Crystal  Symmetry  Case  Method  Remark  Result
amorphous SiO2 slab bearing 4.1 OH per square nanometer of surface  -  band of the N-C stretch of CH3 bonded to N (mixed with the N-C stretch of CH2 bonded to C and N; the higher in wavenumber of 2 such; one mode per cell) at the reacting site before the step O-H* + O-Hf(NEtMe)3* → (O)2Hf(NEtMe)2* + HNEtMe (earlier: Hf(NEtMe)4 binds at O-H and loses NEtMe as HNEtMe), 1.5 nm² cell  rev-vdW-DF2  such values missed their lab check in r2SCAN+rVV10; one small patch, and a learned potential made the glass  harmonic wavenumber 1104 1/cm
hydroxylated monoclinic HfO2(-111), with 2.3 terminal OH and 2.3 bridging OH per nm²  -  band of the O-H stretch of OH bonded to Mo (one mode per cell) at the reacting site after the step O-MoO2Cl* + H2O → O-MoO2(OH)* + HCl (earlier: MoO2Cl2 binds at O-H and loses Cl as HCl), 1.3 nm² cell  rev-vdW-DF2  such values missed their lab check in r2SCAN+rVV10; the product may have lower forms  harmonic wavenumber 3680 1/cm
4H-SiC  P63mc  B on C's site next to interstitial F, 4H polytype, charge +1, Cs symmetry, local vibrational mode: the highest of 2, mainly a stretch of F-B  HSE06 at r²SCAN's lattice  may lie within the host's longitudinal optical band  harmonic wavenumber 1035 1/cm
bare Ru(0001) surface  -  band of the C-O stretch of CO bonded to W (the lower in wavenumber of 2 such; 2 modes per cell) at the reacting site after the step W(CO)6 → W(CO)5* + CO*, 1.0 nm² cell  rev-vdW-DF2  such values missed their lab check in r2SCAN+rVV10; the product may have lower forms  intensity-weighted band centre (harmonic) 1995 1/cm